When Re substituting for Ni in Ni3C (R-3c) (1 in 24) is calculated with MS-B86bl (remark: doubtful: it includes the strain energy of another functional's geometry), the substitution energy E_sub is 0.70 eV.
When a neutral vacancy on the S sublattice (site 2 of 4) in tungsten molybdenum vanadium sulfide W2MoVS8 (Imm2) (supercell of 24 atoms) is calculated with optB88-vdW, the mean density of states in a window of roughly ±0.4 eV centred on E_F is 0.237 states/eV per atom.